Calculations on Sc₈B₈N₃Br (P3m1) with r2SCAN yield a magnetic moment per atom of 0.00 μB/atom.
Calculations on Hf₂NbC₂N (Immm) with r2SCAN yield a magnetic moment per atom of 0.00 μB/atom.
With r2SCAN, we obtain for ZrHS (P4/nmm) a magnetic moment per atom of 0.00 μB/atom.
With r2SCAN, we obtain for Zr₂CuAs (P2₁/m) a magnetic moment per atom of 0.00 μB/atom.
With r2SCAN, we obtain for aluminum oxyhydroxide (AlO(OH)) (I4/m) a magnetic moment per atom of 0.00 μB/atom.
With r2SCAN+rVV10, we obtain for SbB₃N₃Cl₃ (P2₁) a magnetic moment per atom of 0.00 μB/atom.
With r2SCAN+rVV10, we obtain for MgCd₂ZnS₄ (I-4) a magnetic moment per atom of 0.00 μB/atom.
With r2SCAN, we obtain for TlSr2OsMo2O12 (C2/c) (remark: the magnetic order is undecided) a magnetic moment per atom of 0.06 μB/atom.
With r2SCAN, we obtain for CuGa₂PN₄ (Pmn2₁) a magnetic moment per atom of 0.00 μB/atom.
Calculations on Hf₂Ta₂Cu₂Ge₂Si₄SeS (P4mm) with r2SCAN yield a magnetic moment per atom of 0.00 μB/atom.
With r2SCAN, we obtain for Nb2WRe5N12 (P321) a magnetic moment per atom of 0.14 μB/atom.
Calculations on Bi₂Se₂S (R-3m) with r2SCAN+rVV10 yield a magnetic moment per atom of 0.00 μB/atom.